Computed values

## NbSSe [P63mc, hexagonal], two-dimensional structure, 2 monolayers
PBE+D3(BJ) results
N(E_F): 0.983 states/eV per atom

## TiO2(B) [C2/m, monoclinic], (001) surface, 12.7 Å thin film
HSE03 results
theoretical band gap E_g: 3.76 eV
measured: TiO2 (TiO2 (B), C2/m): band gap 3.0 eV (n-type)